{"formula": "ZrNb3C4", "sg": "R-3m", "case": "(11-20) surface, 8.0 Å film", "xc": "DFT-PBE", "surface energy [J/m2]": 3.0}
{"formula": "ordered W0.5Mo0.5Si2", "sg": "C2/m, no. 12", "case": "(100)-oriented surface, 4.1 Å thick", "xc": "MACE-MPA-0 (machine-learned potential)", "surface energy [J/m2]": 2.1}
{"formula": "yttrium tantalate", "sg": "P2_1, no. 4", "xc": "DFT-PBEsol", "effective mass of electrons [m0]": 1.39}
{"formula": "PtNiGeSi", "sg": "Pmn2_1, no. 31", "xc": "SevenNet-0 (machine-learned potential)", "volume per atom [A^3/atom]": 15}
{"formula": "In2AlGaAsSb3", "sg": "Amm2", "xc": "DFT-PBEsol", "bulk modulus B [GPa]": 50}
{"formula": "Cd3SSeTe", "sg": "P3m1, no. 156", "case": "(11-20)-oriented surface, 8.8 Å thick", "xc": "DFT-PBE", "calculated bandgap energy [eV]": 1.3}
{"formula": "BaH2GeO4", "sg": "I-42d, no. 122", "xc": "DFT-PBEsol", "volume per atom [A^3/atom]": 13}
{"formula": "L1₁-ordered PtCu", "xc": "DFT-PBE", "a [Å]": 2.730, "c-axis length [Å]": 12.95, "experiment": "a = 2.7, c = 12.9 Å (L1_1 (rhombohedral, ordered))"}
{"formula": "TiAl3O6", "sg": "R3", "xc": "r²SCAN+D3(BJ)", "largest local spin magnetic moment μ_spin [μ_B]": 0.695}
{"formula": "CGeSi6", "sg": "P3m1, no. 156", "case": "(11-20)-oriented surface, 7.4 Å thick", "xc": "DFT-PBEsol", "calculated bandgap energy [eV]": 0.5}
{"formula": "YCu", "case": "thin film exposing the (110) face, thickness ≈ 7 Å, Sc substituted for the outermost Y", "xc": "DFT (LDA)", "work function [eV]": 3.7}
{"formula": "Si2SbAs3O14", "sg": "P3, no. 143", "xc": "DFT-PBEsol", "volume per atom [A^3/atom]": 14}